Computed values

CsO4I (space group I41/amd)
functional: GGA-PBEsol
average electron effective mass: 0.65 m_0

Ba2La2O2S2Se (space group C2/m)
functional: r²SCAN
average electron effective mass: 0.74 m_0

CsSbTe2 (space group R3m)
functional: OFR2
average electron effective mass: 0.16 m_0

HfS4Sr2 (space group Pbam)
functional: DFT-LDA
average electron effective mass: 0.54 m_0

ScSbSe3 (space group P21/m)
functional: HSE
average electron effective mass: 0.57 m_0

Hg2Mg2S3Se (space group P3m1)
functional: HLE17
average electron effective mass: 0.17 m_0

CuNa2O2Rb (space group I4/mmm)
functional: optB88-vdW
average electron effective mass: 0.69 m_0

CsSr2F5 (space group I4/mmm)
functional: GGA-PBEsol
average electron effective mass: 0.52 m_0

Ag3Br4Cs (space group Pm-3m)
functional: DFT-LDA
average electron effective mass: 0.19 m_0

InLuTe2 (space group R3m)
functional: r²SCAN
remark: doubtful: the gap is so narrow that the bands may be inverted
average electron effective mass: 0.37 m_0

CdBi2HfO6 (space group R3)
functional: r²SCAN
average electron effective mass: 0.81 m_0

AlNaSe4Si (space group I-4)
functional: r²SCAN
average electron effective mass: 0.76 m_0

Al3AsIn4P6 (space group R3m)
functional: HSE
average electron effective mass: 0.38 m_0

Al2N3Sc (space group Imm2)
functional: GGA-PBEsol
average electron effective mass: 0.49 m_0

BeS3Te2Zn4 (space group R3m)
functional: r²SCAN+D3(BJ)-ATM
average electron effective mass: 0.20 m_0

As4CdIn2Sn (space group I-42m)
functional: HSE
average electron effective mass: 0.02 m_0